HSE06 hybrid DFT run on InFeB2O6 (R-3), spins 120° spiral finished: max. atomic spin moment ms = 4.283 Bohr magnetons, energy relative to the FM-initialized state = -6.255 meV per Fe atom
OFR2 run on AsGa₄NSb₂ (P3m1) (remark: doubtful: it includes the strain energy of another functional's geometry) finished: enthalpy of formation = 0.00 eV atom⁻¹
TM run on SnSe (P63mc) finished: enthalpy of formation = -0.26 eV atom⁻¹ [experimental value: SnSe (Pnma): formation enthalpy = -21.5 kcal/mol, or -0.466 eV/atom (298 K)]
MACE-MPA-0 (machine-learned potential) run on Co₂IrRhTa₄ (Amm2) finished: V/N = 15.4 Å3/atom
HSE06 hybrid DFT run on O₂TeYb₂ (P3̄m1), under an applied pressure of 3 GPa finished: electron effective mass m* = 0.36 m_e
MACE-MPA-0 (machine-learned potential) run on B₂InO₆Sr (R3̄) finished: lowest optical-branch frequency at the BZ center (negative for an imaginary mode) = 91.73 cm⁻¹
HISS run on hafnium nitride (P6₃/mmc), uniaxial [0001] strain of -0.75% finished: DOS within ~0.2 eV of EF = 0.184 states/eV per atom, ΔE vs. the undeformed cell = 1.211 meV atom⁻¹, σ (uniaxial, tension positive) = -4.577 GPa
PBEsol+DMFT run on CoPd4Zn (P4/mmm) finished: largest long-lived d-shell local moment in the paramagnetic state = 1.885 Bohr magnetons, largest instantaneous d-shell magnetic moment = 1.986 Bohr magnetons